Cr2AlVSe6 [R3, #146] (on the lattice of Cr2AlNbSe6) was studied in DFT (PBEsol) (remark: doubtful), where its DOS near E_F (about ±0.2 eV) equals 0.224 states/eV per atom and its spin polarization near E_F equals 73.12 %.
Within PBE+D3(BJ), alpha-As (+2.4% uniaxial strain along [1-100], other dimensions held) is found to have a min. optical phonon freq. at Γ (imag. as negative) of 150.0 cm-1.
wurtzite InP [P63mc] was studied in PBEsol+D3(BJ), where its Debye temperature from elastic constants equals 290.9 K. In experiments on InP (zincblende, F-43m), the Debye temperature is 321 K (0 K).
Within PBE+D3(BJ), TiMoSe2S2 [P-6m2, #187] (-1% biaxial strain in the (0001) plane) is found to have an a-axis length of 3.240 Å, a c-axis lattice parameter of 12.35 Å, a ρ of 5.410 g/cm³, an average nearest-neighbor distance of 2.468 Å, a minimum first-shell distance around Se of 2.516 Å and a distance from selenium to the furthest atom in its first coordination sphere of 2.516 Å.
FeRhPtAl [Pmmm, #47] was studied in optB88-vdW, where its total magnetic moment per atom equals 0.95 Bohr magnetons per atom.
Within DFT (PBE), trigonal Mg3Bi2 is found to have a mean atomic volume of 29.0 A^3/atom.
WMo3S4Se4 [P3m1, #156] (-1.5% uniaxial strain along [11-20]) was studied in PBE+D3(BJ), where its a-axis length equals 3.207 Å, its c-axis lattice parameter equals 24.91 Å, its ρ equals 6.918 g/cm³, its average nearest-neighbor distance equals 2.448 Å, its minimum first-shell distance around Mo equals 2.396 Å and its distance from molybdenum to the furthest atom in its first coordination sphere equals 2.527 Å.
Sn2ZrTiO6 [P4mm, #99] was studied in DFT (PBE), where its min. optical phonon freq. at Γ (imag. as negative) equals -46.59 cm-1, its average electronic part of the relative permittivity equals 6.394, its zero-frequency electronic refractive index (directional average) equals 2.529 and its Δn (n_e − n_o) equals -0.038.
Pb4S2SeTe [R3m, #160] was studied in MACE-MPA-0 (machine-learned potential), where its min. optical phonon freq. at Γ (imag. as negative) equals 10.33 cm-1.
Cu2InGaSe4 [Aem2] was studied in DFT (PBE), where its ρ equals 5.380 g/cm³, its average nearest-neighbor distance equals 2.449 Å, its a-axis length equals 8.164 Å, its cell length b equals 8.189 Å and its c-axis lattice parameter equals 11.59 Å.
Within DFT (PBE), β-Ge3N4 (started as P63/m) is found to have an a-axis length of 8.122 Å, a c-axis lattice parameter of 3.111 Å, a ρ of 5.118 g/cm³, an average nearest-neighbor distance of 1.852 Å and a d_min(Ge–any atom) of 1.850 Å. Experimentally, Ge3N4 (P63/m) has a = 8.032, c = 3.078 Å (β). Experimentally, Ge3N4 (phase not stated) has a density of 5.25 g/cm³ (300 K).
Zn2SSe [P3m1, #156] was studied in DFT (PBEsol), where its mean atomic volume equals 20.7 A^3/atom.
Within rVV10, GeBi2Te4 [R3m, #160] is found to have an a-axis length of 4.424 Å, a c-axis lattice parameter of 42.29 Å, a ρ of 6.957 g/cm³ and an average nearest-neighbor distance of 3.076 Å. Experiment gives GeBi2Te4 (hexagonal, R-3m) a density of 7.54 g/cm³.
Hf3ZrO8 [C2/c] was studied in DFT (PBE) (remark: doubtful), where its directionally averaged hole effective mass (harmonic mean) equals 1.267 mₑ.
h-BN [P63/mmc, #194] (+2.4% uniaxial strain along [11-20], other dimensions held) was studied in non-SCC DFTB+LJ (tight binding) (remark: doubtful), where its directionally averaged hole effective mass (harmonic mean) equals 0.999 mₑ.
Within r2SCAN meta-GGA, Bi3Cr2MnO9 [Cmc21, #36] is found to have a total magnetic moment per atom of 0.67 Bohr magnetons per atom.
Within HSE06 hybrid DFT, lithium niobate-type TiFeO3 is found to have a total magnetic moment per atom of 0.80 Bohr magnetons per atom.
A sheet of VS2 was studied in DFT (PBEsol), where its mean 2D Young's modulus equals 97.50 N/m and its maximum local spin moment equals 0.532 μB.
SnO2 [P42/nmc, #137] (on the lattice of ZrO2) was studied in PBEsol+SOC, where its min. optical phonon freq. at Γ (imag. as negative) equals -88.92 cm-1.
HfZr2SiO8 [Amm2, #38] was studied in DFT (PBE), where its ρ equals 6.443 g/cm³, its average nearest-neighbor distance equals 1.923 Å, its a-axis length equals 3.653 Å, its cell length b equals 6.662 Å, its c-axis lattice parameter equals 10.95 Å and its average nearest-neighbor distance at the 4-coordinate Si site equals 1.827 Å.
Within r2SCAN meta-GGA, Ba2SrHf3O9 [P4/mmm] (remark: doubtful) is found to have a directionally averaged hole effective mass (harmonic mean) of 1.310 mₑ.
Within HSE06@PBE, a two-dimensional crystal of TeI (-1.5% biaxial strain in its plane) is found to have an electron affinity χ of 4.27 eV.
Within DFT (PBE), hexagonal MoP (at 10 GPa) is found to have a DOS near E_F (about ±0.2 eV) of 0.371 states/eV per atom and a ⟨v_F⟩ of 6.448 10⁵ m/s.
Within EAM (force field), Fe2CoPd [P2/m, #10] is found to have a bulk modulus of 157 GPa.